C12H9BrCl2N2O4 (P-1); r2SCAN+rVV10; per-atom electron population of the occupied C(2p) states: 2.5; C 2p-band center vs. VBM (occupied states): -5.28 eV; per-atom electron population of the occupied H(1s) states: 0.6; H 1s-band center vs. VBM (occupied states): -5.77 eV; per-atom electron population of the occupied O(2p) states: 4.4; O 2p-band center vs. VBM (occupied states): -3.97 eV
calcium gallium antimonide Ca₄GaSb (Pnma); DFT-r2SCAN; per-atom electron population of the occupied Sb(5p) states: 5.0; Sb 5p-band center vs. VBM (occupied states): -2.58 eV
Ca-Zn-Ga compound CaZn₂Ga₃ (P6/mmm); DFT-r2SCAN; per-atom electron population of the occupied Zn(3d) states: 9.9; normalized first moment of the occupied Zn 3d projected density of states about E_F: -8.13 eV; per-atom electron population of the occupied Ga(4s) states: 1.3; normalized first moment of the occupied Ga 4s projected density of states about E_F: -6.50 eV; per-atom electron population of the occupied Ga(4p) states: 2.8; normalized first moment of the occupied Ga 4p projected density of states about E_F: -3.74 eV
Ag₂AlGeS₄ (I4̄); DFT-r2SCAN; per-atom electron population of the occupied Ag(4d) states: 9.8; Ag 4d-band center vs. VBM (occupied states): -4.08 eV; per-atom electron population of the occupied Al(3p) states: 1.6; per-atom electron population of the occupied Ge(4s) states: 1.6; Ge 4s-band center vs. VBM (occupied states): -8.46 eV; per-atom electron population of the occupied Ge(4p) states: 1.9
NbMo6Cr (Amm2); DFT-r2SCAN; per-atom electron population of the occupied Nb(4d) states: 4.2; normalized first moment of the occupied Nb 4d projected density of states about E_F: -2.61 eV; per-atom electron population of the occupied Mo(4d) states: 5.2; normalized first moment of the occupied Mo 4d projected density of states about E_F: -2.77 eV; per-atom electron population of the occupied Cr(3d) states: 5.0; normalized first moment of the occupied Cr 3d projected density of states about E_F: -2.02 eV
MgGeWO₆ (P3̄1c); DFT-r2SCAN; per-atom electron population of the occupied Ge(4s) states: 0.5; Ge 4s-band center vs. VBM (occupied states): -7.17 eV; per-atom electron population of the occupied Ge(4p) states: 0.9; Ge 4p-band center vs. VBM (occupied states): -4.57 eV; per-atom electron population of the occupied W(5d) states: 3.0; W 5d-band center vs. VBM (occupied states): -4.17 eV
Rh-Ti-Ga compound Rh₂TiGa (Fm3̄m); DFT-r2SCAN; per-atom electron population of the occupied Rh(4d) states: 8.3; normalized first moment of the occupied Rh 4d projected density of states about E_F: -3.56 eV; per-atom electron population of the occupied Ti(3d) states: 2.7; normalized first moment of the occupied Ti 3d projected density of states about E_F: -3.25 eV; per-atom electron population of the occupied Ga(4s) states: 1.2; normalized first moment of the occupied Ga 4s projected density of states about E_F: -8.04 eV
YbTa2B6 (P6/mmm); DFT-r2SCAN; per-atom electron population of the occupied B(2p) states: 2.5; normalized first moment of the occupied B 2p projected density of states about E_F: -5.48 eV
C7H10N2O2 (P-1); r2SCAN+rVV10; per-atom electron population of the occupied C(2p) states: 2.7; C 2p-band center vs. VBM (occupied states): -5.35 eV; per-atom electron population of the occupied H(1s) states: 0.6; H 1s-band center vs. VBM (occupied states): -5.33 eV; per-atom electron population of the occupied O(2p) states: 4.4; O 2p-band center vs. VBM (occupied states): -3.93 eV
C₆H₁₁NO₃S (C2); r2SCAN+rVV10; per-atom electron population of the occupied N(2p) states: 3.9; N 2p-band center vs. VBM (occupied states): -5.71 eV; per-atom electron population of the occupied S(3p) states: 4.0; S 3p-band center vs. VBM (occupied states): -2.21 eV
Ag-Au-Sn compound Ag₄Au₃Sn₂ (C2/m); DFT-r2SCAN; per-atom electron population of the occupied Sn(5p) states: 3.0; normalized first moment of the occupied Sn 5p projected density of states about E_F: -3.83 eV
K3SbS3 (P213); r2SCAN+rVV10; per-atom electron population of the occupied K(3p) states: 6.0; K 3p-band center vs. VBM (occupied states): -12.94 eV; per-atom electron population of the occupied Sb(5s) states: 1.7; Sb 5s-band center vs. VBM (occupied states): -8.14 eV; per-atom electron population of the occupied Sb(5p) states: 2.7; per-atom electron population of the occupied S(3p) states: 5.0
C₈H₁₂CuN₆O₆ (P1̄); r2SCAN+rVV10; per-atom electron population of the occupied Cu(3d) states: 9.3; Cu 3d-band center vs. VBM (occupied states): -2.30 eV; per-atom electron population of the occupied C(2p) states: 2.3; C 2p-band center vs. VBM (occupied states): -5.88 eV; per-atom electron population of the occupied O(2p) states: 4.5; O 2p-band center vs. VBM (occupied states): -4.83 eV
Tl₃Y(PO₄)₂ (P3̄m1); DFT-r2SCAN; per-atom electron population of the occupied P(3p) states: 1.1; P 3p-band center vs. VBM (occupied states): -4.87 eV; per-atom electron population of the occupied O(2p) states: 5.0; O 2p-band center vs. VBM (occupied states): -2.38 eV
La-Mg-In compound La₅Mg₄In₄ (I4/m); DFT-r2SCAN; per-atom electron population of the occupied In(5p) states: 2.8; normalized first moment of the occupied In 5p projected density of states about E_F: -1.45 eV
Cu9GaAl2 (P4/mmm); DFT-r2SCAN; per-atom electron population of the occupied Cu(3d) states: 9.7; normalized first moment of the occupied Cu 3d projected density of states about E_F: -3.50 eV; per-atom electron population of the occupied Ga(4s) states: 1.4; normalized first moment of the occupied Ga 4s projected density of states about E_F: -7.20 eV; per-atom electron population of the occupied Ga(4p) states: 2.8; normalized first moment of the occupied Ga 4p projected density of states about E_F: -4.09 eV
Sc3TeSe2 (Immm); DFT-r2SCAN; per-atom electron population of the occupied Se(4p) states: 4.7; normalized first moment of the occupied Se 4p projected density of states about E_F: -5.30 eV
Zr-Co-Cu compound Zr₄CoCu (P4/mcc); DFT-r2SCAN; per-atom electron population of the occupied Zr(4d) states: 3.1; normalized first moment of the occupied Zr 4d projected density of states about E_F: -1.57 eV; per-atom electron population of the occupied Co(3d) states: 7.9; normalized first moment of the occupied Co 3d projected density of states about E_F: -1.99 eV; per-atom electron population of the occupied Cu(3d) states: 9.6; normalized first moment of the occupied Cu 3d projected density of states about E_F: -3.64 eV
Y-Ni-In compound YNiIn₅ (P4/mmm); DFT-r2SCAN; per-atom electron population of the occupied In(5p) states: 2.0; normalized first moment of the occupied In 5p projected density of states about E_F: -3.50 eV
yttrium copper selenide Y₃CuSe₆ (P2₁/m); DFT-r2SCAN; per-atom electron population of the occupied Y(4d) states: 1.8; per-atom electron population of the occupied Cu(3d) states: 9.7; Cu 3d-band center vs. VBM (occupied states): -1.92 eV; per-atom electron population of the occupied Se(4p) states: 4.6; Se 4p-band center vs. VBM (occupied states): -2.76 eV
lanthanum mercury iodide La₂HgI₆ (P3̄1m); r2SCAN+rVV10; per-atom electron population of the occupied La(5d) states: 1.7; per-atom electron population of the occupied La(4f) states: 0.2; La 4f-band center vs. VBM (occupied states): -2.02 eV; per-atom electron population of the occupied Hg(5d) states: 10; Hg 5d-band center vs. VBM (occupied states): -4.70 eV; per-atom electron population of the occupied I(5p) states: 5.3
RbPbIrCl6 (P-31c); r2SCAN+rVV10; per-atom electron population of the occupied Rb(4p) states: 6.0; Rb 4p-band center vs. VBM (occupied states): -10.07 eV; per-atom electron population of the occupied Pb(6s) states: 2.0; Pb 6s-band center vs. VBM (occupied states): -6.98 eV; per-atom electron population of the occupied Pb(6p) states: 1.2; per-atom electron population of the occupied Ir(5d) states: 7.4
Pd8AgAs2 (Cm); DFT-r2SCAN; per-atom electron population of the occupied Pd(4d) states: 9.3; normalized first moment of the occupied Pd 4d projected density of states about E_F: -2.73 eV; per-atom electron population of the occupied Ag(4d) states: 9.8; normalized first moment of the occupied Ag 4d projected density of states about E_F: -4.10 eV; per-atom electron population of the occupied As(4s) states: 1.6; normalized first moment of the occupied As 4s projected density of states about E_F: -12.07 eV
thallium nickel hafnium oxide Tl₂NiHfO₆ (R3); r2SCAN+U; per-atom electron population of the occupied Hf(5d) states: 1.7; Hf 5d-band center vs. VBM (occupied states): -3.50 eV; per-atom electron population of the occupied O(2p) states: 5.0; O 2p-band center vs. VBM (occupied states): -2.38 eV
Eu-Yb-Pd-Pb compound EuYbPd₂Pb₄ (Amm2); DFT-r2SCAN; per-atom electron population of the occupied Yb(4f) states: 13.8; normalized first moment of the occupied Yb 4f projected density of states about E_F: -0.30 eV; per-atom electron population of the occupied Pd(4d) states: 9.3; normalized first moment of the occupied Pd 4d projected density of states about E_F: -3.12 eV; per-atom electron population of the occupied Pb(6s) states: 1.5; normalized first moment of the occupied Pb 6s projected density of states about E_F: -8.69 eV
lanthanum ruthenium telluride La₅Ru₂Te₂ (Cmce); r2SCAN+rVV10; per-atom electron population of the occupied La(5d) states: 2.1; normalized first moment of the occupied La 5d projected density of states about E_F: -2.23 eV; per-atom electron population of the occupied La(4f) states: 0.2; normalized first moment of the occupied La 4f projected density of states about E_F: -1.65 eV; per-atom electron population of the occupied Ru(4d) states: 7.4; normalized first moment of the occupied Ru 4d projected density of states about E_F: -1.85 eV
MgZrNi (Cmcm); DFT-r2SCAN; per-atom electron population of the occupied Zr(4d) states: 3.3; normalized first moment of the occupied Zr 4d projected density of states about E_F: -2.20 eV; per-atom electron population of the occupied Ni(3d) states: 8.8; normalized first moment of the occupied Ni 3d projected density of states about E_F: -2.39 eV
La-Zn-Al compound LaZn₇Al₅ (Imm2); DFT-r2SCAN; per-atom electron population of the occupied La(5d) states: 2.9; normalized first moment of the occupied La 5d projected density of states about E_F: -2.62 eV; per-atom electron population of the occupied La(4f) states: 0.2; normalized first moment of the occupied La 4f projected density of states about E_F: -1.23 eV; per-atom electron population of the occupied Zn(3d) states: 9.9; normalized first moment of the occupied Zn 3d projected density of states about E_F: -7.93 eV
NaPbP₃O₉ (P1̄); DFT-r2SCAN; per-atom electron population of the occupied O(2p) states: 5.0; O 2p-band center vs. VBM (occupied states): -3.08 eV
Ni₃TiSb₂(PO₄)₆ (R3); r2SCAN+U; per-atom electron population of the occupied Sb(5p) states: 1.2; Sb 5p-band center vs. VBM (occupied states): -6.10 eV; per-atom electron population of the occupied P(3p) states: 1.1; P 3p-band center vs. VBM (occupied states): -5.53 eV; per-atom electron population of the occupied O(2p) states: 5.0; O 2p-band center vs. VBM (occupied states): -3.48 eV
RbKSiOSeS (P1̄); r2SCAN+rVV10; per-atom electron population of the occupied O(2p) states: 5.1; O 2p-band center vs. VBM (occupied states): -4.50 eV; per-atom electron population of the occupied Se(4p) states: 4.9; Se 4p-band center vs. VBM (occupied states): -1.07 eV; per-atom electron population of the occupied S(3p) states: 5.0; S 3p-band center vs. VBM (occupied states): -1.44 eV
Y4Pd6Pt7 (Im-3m); DFT-r2SCAN; per-atom electron population of the occupied Y(4d) states: 1.9; normalized first moment of the occupied Y 4d projected density of states about E_F: -3.07 eV; per-atom electron population of the occupied Pd(4d) states: 9.3; normalized first moment of the occupied Pd 4d projected density of states about E_F: -2.94 eV; per-atom electron population of the occupied Pt(5d) states: 9.1; normalized first moment of the occupied Pt 5d projected density of states about E_F: -3.04 eV